- Sc4Ge3 [I-43d]: r²SCAN Wulff shape elongation 1, flatness of the crystal's equilibrium form 1, average surface energy of the equilibrium crystal shape 1.456 J/m2, formation energy of a 5-nanometer particle -0.705 eV atom⁻¹, sphericity of the Wulff shape 0.98
- V4AlC3 MAX phase: r²SCAN rigidity modulus 178 GPa, tensile modulus 425 GPa
- Sc2SnC MAX phase: r²SCAN crystal density 5.02 g/cm^3, energy relative to competing phases -38 meV atom⁻¹, atomization energy per atom 5.52 eV atom⁻¹, density of states at the Fermi energy 0.41 per eV per atom
- Cu2Hg3S4 [Pbcn]: r²SCAN+rVV10 formation energy from the elements -0.11 eV atom⁻¹
- Zn2SnGeAs4 [I-4], P on Ge's site: a hydrogen-like model (on r²SCAN's band mass) (remark: a hydrogen-like estimate) depth of the defect donor level from the conduction band edge (HSE06 hybrid functional) 0.00 eV, HSE06 trap depth of the deepest defect level, relative to the nearest band edge 0.00 eV
- AlVO3 [R-3]: r²SCAN+rVV10 Wulff shape elongation 1, flatness of the crystal's equilibrium form 1.01, dominant facet family's share of the equilibrium crystal shape (ECS) area 43 %, average surface energy of the equilibrium crystal shape 1.91 J/m2, formation energy of a 5-nanometer particle -2.885 eV atom⁻¹, sphericity of the Wulff shape 0.95
- Ti8O9(11-1) surface [C2/m]: r²SCAN specific surface energy 1.38 J/m2
- ordered Ba0.75Ca0.25ZrO3 [I4mm]: HSE computed minimum direct band gap 4.89 eV, computed energy gap including spin-orbit interaction 4.76 eV
- Zr2RuOs [Fm-3m]: r²SCAN rigidity modulus 99 GPa, tensile modulus 256 GPa
- alpha-silicon nitride [P31c], substitutional Sc on the Si site (Sc_Si): r²SCAN, against HSE06's band edges donor ionization energy ΔE_D from the conduction band edge 5.24 eV, acceptor transition level relative to the valence band maximum 0.89 eV, depth ΔE of the deepest defect level from the closer of E_c and E_v 0.89 eV, photon energy ħω_max at the maximum of the defect emission band 4.64 eV, classical energy barrier to non-radiative capture at the defect 7.89 eV
- CoNi7Si8 [P-1], (01-2) surface, no spin: r²SCAN specific surface energy 2.00 J/m2
- YNi2Ge2 [I4/mmm]: r²SCAN mean atomic volume 15.9 Å3/atom
- ordered Cu3NbTe3.75Se0.25 [R3m]: HSEsol computed energy gap including spin-orbit interaction 1.41 eV, crystal density 6.34 g/cm^3, energy relative to competing phases 0 meV atom⁻¹
- Sc3Si(130) surface [P4_2/n]: r²SCAN specific surface energy 1.36 J/m2
- FeIr5 [Cmmm], (111) surface: r²SCAN specific surface energy 2.78 J/m2
- Ag8Zn16GaAl7O32 [I-42m]: r²SCANh net spin moment 0.00 μB/atom